[r²SCAN] Y₂Cu₃Si (space group No. 69): electric field gradient (EFG) Vzz at silicon nuclei = 1.36 ×10²¹ V/m², silicon electric field gradient (EFG) asymmetry parameter = 0.01
[r²SCAN] Zr2WZn (space group P4/mmm): ε2 at 0.5 eV excluding the intraband (Drude) term = 66, ε2 at 0.75 eV excluding the intraband (Drude) term = 48, ε2 at 1 eV excluding the intraband (Drude) term = 25, ε2 at 1.25 eV excluding the intraband (Drude) term = 20, ε2 at 1.5 eV excluding the intraband (Drude) term = 16, ε2 at 2 eV excluding the intraband (Drude) term = 16
[r²SCAN+rVV10] KTlSiS₃ (space group No. 12): electron effective mass along the b axis = 0.79 m_e, me* at 6° from [10−1] = 0.85 m_e, me* at 15° from [101] = 2.7 m_e
[r²SCAN] Zn(IO₃)₂ (space group No. 4): energy above hull (E_hull) = 0.0 meV atom⁻¹, cohesive energy = 2.96 eV per atom, ρ = 5.15 g cm⁻³, ΔEf with SOC = -0.612 eV per atom; vs measured: Zn(IO3)2 (phase not stated): density = 5.063 g/cm³ (278 K)
[r²SCAN] Ba₂Mn₂PuN₆ (space group No. 166): average QTAIM charge of Ba = 1.51 e, average QTAIM charge of Mn = 1.27 e, average QTAIM charge of Pu = 2.11 e, average QTAIM charge of N = -1.28 e
[r²SCAN] Nb₃MoGa (space group No. 74): number of electrons in occupied 4d states per Nb atom = 4.2, occupied Nb 4d band center relative to the Fermi level = -2.19 eV, number of electrons in occupied 4d states per Mo atom = 5.2, occupied Mo 4d band center relative to the Fermi level = -2.28 eV, number of electrons in occupied 4s states per Ga atom = 1.0, occupied Ga 4s band center relative to the Fermi level = -7.26 eV
[r²SCAN] PbCd₃(CO₃)₄ (space group No. 155): me* (DOS) = 4.2 m_e, effective density of states for electrons at room temperature = 2.1e+20 per cm³, energy offset of the second conduction band from the first = 0.76 eV, valence-band hole effective mass = 2.2 m_e, hole DOS effective mass = 2.3 m_e, NV (300 K) = 8.5e+19 per cm³
[r²SCAN+rVV10] K₃Cd₂Cl₇ (space group No. 139): energy offset between the first and second valence bands = 0.04 eV
[r²SCAN] TaNi₄Ga (space group No. 12): tantalum 5d density of states at the Fermi energy per eV per tantalum atom = 0.58, nickel 3d density of states at the Fermi energy per eV per nickel atom = 0.37, gallium 4s density of states at the Fermi energy per eV per gallium atom = 0.024, gallium 4p density of states at the Fermi energy per eV per gallium atom = 0.17
[r²SCAN] BiCuOS (space group No. 20): stiffness coefficient c44 = 1.6 GPa, stiffness coefficient c55 = 30.5 GPa, stiffness coefficient c66 = 4.2 GPa
[r²SCAN] CaGaF₆ (space group No. 225): calculated energy gap = 0.00 eV
[r²SCAN+U+rVV10] Rb2MgVBr6 (space group R-3m): average QTAIM charge of Rb = 0.88 e, average QTAIM charge of Mg = 1.72 e, average QTAIM charge of V = 1.35 e, average QTAIM charge of Br = -0.80 e